We ran PBEsol on cubic CuLuO₃ (#221) and found that its bulk modulus is 207 GPa. When Sc2HfNiCu2Al3 (Amm2) is calculated with MS-PBEl, the density of states within about 0.2 eV of the Fermi level is 0.552 states/eV per atom. When tetragonal BiCuSn (#107) is calculated with r2SCAN+SOC, the computed band gap is 0.00 eV. We ran LDA on CoPtPdCu (F-43m) and found that its density of states within about 0.2 eV of the Fermi level is 1.588 states/eV per atom, its mean Fermi velocity is 1.668 10⁵ m/s, its spin polarisation near the Fermi level is -85.25 % and its largest spin moment on one atom is 1.959 μB. When NdAlSi2 (P-3m1) (+2.4% biaxial strain in the (0001) plane, other dimensions held) is calculated with HISS, the computed band gap is 0.00 eV. We ran HSE06 on trigonal LuO₆TaTi (#163) (with the lattice vectors of LaTiTaO₆) and found that its computed band gap is 4.85 eV. We ran LAK on tetragonal Al₂NiRu (#123) (+1% equibiaxial strain in (100)) and found that its density of states within about 0.2 eV of the Fermi level is 0.193 states/eV per atom and its mean Fermi velocity is 7.045 10⁵ m/s. When monoclinic AsSnTe₃ (#11) is calculated with optB88-vdW, the volume is 33.4 Å³ per atom. We ran HSE06+D3(BJ) on triclinic C₁₄N₂H₆SeS (#1) and found that its computed smallest direct gap is 2.322 eV. When monoclinic Ag₆Cu (#12) is calculated with vdW-DF2 (remark: doubtful: it includes the strain energy of another functional's geometry), the formation energy is 0.14 eV per atom. We ran r2SCAN on EuCu4P3 (P4/mmm) and found that its computed band gap is 0.00 eV. We ran PBEsol on cubic PuRu (#221) (+2.4% axial strain along [110] at fixed cross-section) (remark: doubtful) and found that its density of states within about 0.2 eV of the Fermi level is 2.530 states/eV per atom, its mean Fermi velocity is 1.659 10⁵ m/s, its spin polarisation near the Fermi level is 79.12 %, its largest spin moment on one atom is 4.463 μB, its energy relative to the unstrained cell is 5.233 meV/atom and its uniaxial stress, positive in tension is 3.653 GPa. We ran G0W0+BSE on tetragonal CS₂ (#136) and found that its binding energy of the lowest direct exciton is 2.869 eV, its energy of the lowest bright exciton is 5.258 eV and its refractive index at 589 nm with excitons is 1.759. When tetragonal BaNiPb₃ (#107) is calculated with HSE06, the density of states within about 0.2 eV of the Fermi level is 0.333 states/eV per atom, the shear modulus (Hill average) is 24.95 GPa, the Young's modulus (Hill average) is 64.28 GPa, the elastic constant C11 is 85.78 GPa, the elastic constant C12 is 33.77 GPa and the elastic constant C13 is 33.53 GPa. We ran vdW-DF on hexagonal CrP₂ (#187) and found that its bulk modulus is 118 GPa. We ran MACE-MPA-0 (machine-learned potential) on hexagonal-diamond Ge (#194) (+3% [0001]/[11̄00] shear strain) and found that its energy relative to the unstrained cell is 2.731 meV/atom and its shear stress is 1.227 GPa.